DFT results

DFT (r2SCAN) gives HfMnCu4 (space group F-43m) a volume-normalised absorption cross-section of a small spherical particle in water over 400–700 nm of 16 μm²/μm³ and a volume-normalised absorption cross-section of a small spherical particle in water over 700–1350 nm of 5.3 μm²/μm³.
DFT (r2SCAN) predicts that Ti6SnN (space group R-3m) has a volume-normalised absorption cross-section of a small spherical particle in water over 400–700 nm of 15 μm²/μm³ and a volume-normalised absorption cross-section of a small spherical particle in water over 700–1350 nm of 3.9 μm²/μm³.